formula & symmetry & case & functional & remark & result \\
\hline
PtO2 & - & sheet, two layers, parallel, O over O & vdW-DF-C09 & - & conduction band minimum below the vacuum level 5.52 eV \\
GeSb$_{2}$Se$_{4}$ & - & free-standing 2D crystal & HSE06 & - & calculated E$_{g}$^dir 0.607 eV \\
HfTaNb$_{2}$C$_{4}$ & P-6m2, hexagonal & 1 + 1 superlattice & PBE & - & V/N 13.6 Å³/atom \\
ordered PbSnTe$_{0.5}$S$_{0.5}$Se & P4/mmm, tetragonal & 1 + 1 superlattice & PBEsol & - & compression modulus 53 GPa \\
TiSnO4 & Cmmm & 1 + 1 superlattice & LDA & - & polycrystalline shear modulus in the Voigt-Reuss-Hill approximation 103.3 GPa; Young's modulus (Voigt–Reuss–Hill average) 268.3 GPa; ν$_{H}$ 0.298; longitudinal wave velocity of the polycrystalline aggregate 7.835 km/s; aggregate shear-wave velocity V$_{S}$ 4.204 km/s; Debye temperature from elastic constants 630.1 K \\
LiAg & R-3m, rhombohedral & 1 + 1 superlattice & PBE & - & density of states within about 0.4 eV of the Fermi energy 0.327 states/eV per atom; intraband plasma frequency ω$_{p}$ (isotropic average) 7.710 eV; unscreened plasma energy in the basal plane 8.148 eV; unscreened plasma frequency along c 6.748 eV; bulk resistivity × MFP, directional mean 9.182 10⁻¹⁶ Ω m²; in-plane ρ$_{0}$ × λ (⊥ c) 8.440 10⁻¹⁶ Ω m² \\
ordered K$_{2}$AgAs$_{0.5}$P$_{0.5}$ & C2/m, monoclinic & 2 + 2 superlattice & r2SCAN & - & average distance between As and its 2 nearest neighbours 2.538 Å; average distance between P and its 2 nearest neighbours 2.445 Å \\
Mn3Fe3SnGe & P-6m2 & 1 + 1 superlattice & LDA & doubtful: it includes the strain energy of another functional's geometry & E$_{form}$ 0.10 eV atom⁻¹ \\
SnGeS3Se & P3m1 & 2 + 2 superlattice & PBE+D3(BJ) & - & D$_{calc}$ 4.677 g/cc; mean nearest-neighbour (NN) spacing 2.534 Å; a-axis length 3.586 Å; unit-cell parameter c 23.37 Å; average distance between Sn and its 6 nearest neighbours 2.588 Å; average distance between Ge and its 6 nearest neighbours 2.495 Å \\
MgI$_{2}$ (magnesium iodide) & - & free-standing 2D crystal, two layers, turned 180°, I over I & PBE+D3(BJ) & - & conduction band minimum below the vacuum level 2.81 eV \\
C & - & sheet & revTPSS & doubtful & workfunction 4.17 eV \\
ordered CdS$_{0.5}$Te$_{0.5}$ & P-4m2, tetragonal & - & PBEsol & - & a-axis length 4.371 Å; unit-cell parameter c 6.136 Å; D$_{calc}$ 5.445 g/cc; mean nearest-neighbour (NN) spacing 2.621 Å; average distance between Te and its 4 nearest neighbours 2.781 Å \\
InSe & - & sheet, two layers, parallel, Se over a hollow & PBE+D3(BJ) & - & ionization energy 5.63 eV \\
NbMoSe2S2 & P3m1 & 4 + 4 superlattice & optB88-vdW & doubtful: it includes the strain energy of another functional's geometry & E$_{form}$ -0.93 eV atom⁻¹ \\
ordered GaTe$_{0.5}$Se$_{0.5}$ & - & free-standing 2D crystal, two layers, turned 180°, Te over Ga & PBE+D3(BJ) & doubtful & ionization energy 5.48 eV \\
FeCoPt2Pd2Ni2 & Pmmm & 2 + 2 superlattice & PBEsol & - & density of states within about 0.4 eV of the Fermi energy 1.203 states/eV per atom; spin polarization ratio near the Fermi energy -59.10 %; largest on-site spin moment 3.175 μB \\